Task: estimate the MACE-MPA-0 (machine-learned potential) result for a Cd atom occupying a Sb lattice site (CdSb) in Hf$_{2}$Sb (hafnium antimonide) (I4/mmm, no. 139) (1-in-16 replacement).
Answer: substitution energy 1.49 eV

Task: estimate the r2SCAN+rVV10 result for Ni substituting for Pt in RuPt (P4/nmm) (1 in 16).
Answer: substitution energy 0.30 eV

Q: What does DFT-LDA give for a neutral vacant Tl site (VTl) in Tl$_{2}$WCl$_{4}$Br$_{2}$ (C2/m, no. 12) (36-atom cell, μ$_{i}$ = μ$_{i}$(pure element)) (remark: doubtful: it includes the strain energy of another functional's geometry)?
A: The defect formation energy is 0.93 eV.

Task: estimate the DFT (PBEsol) result for a (11$\bar{2}$0) slab of Zr$_{4}$AsN$_{2}$S (P$\bar{6}$m2, no. 187) (slab thickness = 5.1 Å).
Answer: density of states within about 0.2 eV of the Fermi level 0.404 states/eV per atom

Q: What does hybrid DFT (HSE06) give for PbGeSi7C (Pm)?
A: The calculated band gap is 0.00 eV.

Q: What does DFT (PBEsol) give for SrPb2Te2Se (Immm)?
A: The density is 7.099 g/cm³, the mean distance to the nearest neighbour is 3.144 Å, the lattice constant a is 4.518 Å, the lattice constant b is 6.378 Å, the lattice constant c is 13.58 Å and the mean distance from Te to its 6 nearest neighbours is 3.233 Å.

Q: What does rVV10 give for a (110) slab of NaSrAs (sodium strontium arsenide) (F$\bar{4}$3m, no. 216) (slab thickness = 10.1 Å)?
A: The ionization potential is 3.74 eV.

Task: estimate the DFT (r2SCAN) result for Fe substituting for Pt (site 3 of 3) in TiVPt3Si5 (P3m1) (1 in 9).
Answer: substitution energy 0.40 eV

Task: estimate the hybrid DFT (HSE06) result for a S atom occupying a F lattice site (SF) in AuAgF$_{6}$ (gold silver fluoride) (P312, no. 149) (1-in-18 replacement).
Answer: calculated widest gap near the Fermi level 1.722 eV, calculated gap between filled and empty levels 1.722 eV, net spin moment of the cell 1 μB and largest spin moment on one atom 0.680 μB

Q: What does r2SCAN-L give for a neutral vacant In site (VIn) (next to 2 As and 2 N) in In$_{2}$Al$_{2}$NAs$_{3}$ (Amm2, no. 38) (32-atom cell, μ$_{i}$ = μ$_{i}$(pure element)) (remark: doubtful: it includes the strain energy of another functional's geometry)?
A: The defect formation energy is 2.10 eV.

Task: estimate the DFT (r2SCAN) result for the (10-10) surface of Ta2AgAl3 (P63/mmc) (4.5 Å film).
Answer: density of states within about 0.2 eV of the Fermi level 0.879 states/eV per atom

Q: What does MS-PBEl give for the (110) surface of NiO2F (C2221) (11.9 Å film)?
A: The net moment is 0.25 μB per atom.

Task: estimate the DFT (PBEsol) result for a (001) slab of Cu$_{4}$MnSe$_{4}$ (copper manganese selenide) (I$\bar{4}$2m, no. 121) (slab thickness = 5.6 Å).
Answer: surface energy 0.70 J/m²

Q: What does DFT (PBEsol) give for an Y atom occupying a Hf lattice site (YHf) in dihafnium silicide (I4/mcm, no. 140) (1-in-16 replacement)?
A: The density of states within about 0.4 eV of the Fermi level is 0.561 states/eV per atom.

Task: estimate the DFT (r2SCAN) result for Zr$_{3}$Ni$_{4}$Bi$_{2}$Sb$_{2}$ (zirconium nickel bismuth antimonide) (I$\bar{4}$2m, no. 121).
Answer: volume 20.8 Å³ per atom

Q: What does DFT-LDA give for a Co atom occupying a Si lattice site (CoSi) (site 4 of 7) in SnGe$_{2}$Si$_{7}$ (Imm2, no. 44) (1-in-35 replacement) (remark: doubtful: it includes the strain energy of another functional's geometry)?
A: The substitution energy is 1.44 eV.